Simulation summary

MgP (space group Fm3̄m, No. 225) by DFT (PBEsol) → ρ_calc 2.48 g cm⁻³, electronic DOS g(EF) 0.72 per eV per atom